With WC, we obtain for the (010) surface of La3Pd2Au3 (space group Cmcm) (10.5 Å film) (remark: doubtful: it includes the strain energy of another functional's geometry) a surface energy γ of 1.19 J/m².
With r2SCAN meta-GGA, we obtain for the (100) face of tetragonal ZrPd$_{3}$ (space group I4/mmm, No. 139) (5.9 Å thick layer) a surface energy γ of 2.04 J/m².
Calculations on the (100) face of orthorhombic ordered In$_{0.2}$Ga$_{0.8}$Sb (space group Imm2, No. 44) (8.8 Å thick layer) with PET-OMAD-S (machine-learned potential) yield a surface energy γ of 0.48 J/m².
Calculations on the (001) face of monoclinic La$_{2}$CrO$_{6}$ (space group C2/c, No. 15) (12.0 Å thick layer) with r2SCAN+rVV10 yield a surface energy γ of 0.91 J/m².
With r2SCAN meta-GGA, we obtain for the (010) face of orthorhombic ordered CsCuS$_{0.5}$Se$_{0.5}$ (space group Amm2, No. 38) (8.0 Å thick layer) a surface energy γ of 0.33 J/m².
With DFT (PBEsol), we obtain for the (11$\bar{2}$0) face of rhombohedral CoNi$_{2}$Zn (space group R$\bar{3}$m, No. 166) (3.8 Å thick layer) a surface energy γ of 2.28 J/m².
Calculations on the (110) surface of MgPtPdGe (space group F-43m) (8.8 Å film) with MS-B86bl (remark: doubtful: it includes the strain energy of another functional's geometry) yield a surface energy γ of 0.82 J/m².
With r2SCAN meta-GGA, we obtain for the (11$\bar{2}$0) face of rhombohedral Zr$_{6}$AlO (space group R$\bar{3}$, No. 148) (4.2 Å thick layer) a surface energy γ of 1.98 J/m².
With optB88-vdW, we obtain for the (010) face of orthorhombic ordered AgTe$_{0.5}$SSe$_{0.5}$ (space group Cmc2$_{1}$, No. 36) (8.4 Å thick layer) (remark: doubtful: it includes the strain energy of another functional's geometry) a surface energy γ of 0.25 J/m².
With DFT (PBEsol), we obtain for the (100) surface of Fe2Co5Si (space group Pbam) (7.2 Å film) a surface energy γ of 2.86 J/m².
With DFT (PBEsol), we obtain for the (101) face of tetragonal Mg$_{2}$La$_{3}$Ag (space group P4/mmm, No. 123) (11.0 Å thick layer) a surface energy γ of 0.97 J/m².
With HSEsol, we obtain for the (110) surface of Sc3BiTe2 (space group I4/mmm) (11.7 Å film) (remark: doubtful: it includes the strain energy of another functional's geometry) a surface energy γ of 0.42 J/m².